First-principles data

According to r2SCAN on r2SCAN+rVV10 geometries, an O atom (in C6H15O3Si; bonded to C and Si) of the adsorbed product of the step O-H* + Si(OEt)4 → O-Si(OEt)3* + EtOH on a-InGaZnO4 with OH coverage of 6.9 nm⁻² (surface coverage 0.86 nm⁻²) (remark: one small patch, and a learned potential made the glass; the surface is metastable, as it has a lower form; the product may have lower forms) has a Q_Bader of O (ground state) of -1.39 e, a Q_Bader of O (final state, incl. core-hole charge) of -0.77 e and a ΔN_Bader of the adsorbate (core-hole state minus ground state, overestimates charge transfer) of 0.10.
According to DFT-r2SCAN, Si on Al's site next to interstitial O in alpha-Al2O3 (space group R-3c) (charge -1) has a QTAIM charge of a single O atom 4.0 Å away from the defect centre of -1.65 e, a mean Bader charge on 2 O atoms at 4.1 Å from the defect centre of -1.67 e, a QTAIM charge of a single Al atom 4.2 Å away from the defect centre of 2.51 e, a QTAIM charge of a single O atom 4.4 Å away from the defect centre of -1.66 e, a QTAIM charge of a single O atom 5.2 Å away from the defect centre of -1.67 e and a mean Bader charge on 2 O atoms at 6.3 Å from the defect centre of -1.66 e.
At the r2SCAN on r2SCAN+rVV10 geometries level, a surface O atom (bonded to 3 Zr; 1.7 Å below the surface's top heavy atom; one of 6 alike) of hydroxylated monoclinic ZrO2(-111), with 2.3 terminal OH, 2.3 bridging OH and 2.3 H2O per nm² shows a Q_Bader of O (ground state) of -1.34 e, a Q_Bader of O (final state, incl. core-hole charge) of -0.82 e and a range (max − min) of O 1s shifts over like atoms in the initial-state approximation of 0.27 eV.
At the r2SCAN on r2SCAN+rVV10 geometries level, a surface O atom (bonded to 3 Hf, and to Hf of the adsorbate; 1.3 Å below the adsorbate-free surface's top heavy atom) beside the adsorbed product of the step O-H* + Hf(OiPr)4 → O-Hf(OiPr)3* + iPrOH on hydroxylated m-HfO2(-111) with terminal and bridging OH coverages of 2.3 and 2.3 nm⁻² (surface coverage 0.76 nm⁻²) (remark: the product may have lower forms) shows a Q_Bader of O (ground state) of -1.36 e and a Q_Bader of O (final state, incl. core-hole charge) of -0.83 e.